formula, method, remark, "log10 of the backward rate constant in s⁻¹ (300 °C, per site at unit coverages)"
reaction Ru(C2H5)Cp(CO)2* + O* → Ru(C2H4)Cp(CO)2* + OH* on Ru(0001), harmonic transition-state theory on rev-vdW-DF2, "this method missed its lab check on barriers; a ligand is bound by another atom than usual; an adsorbate's ring lies on the surface, and has nearly left its metal", -8.9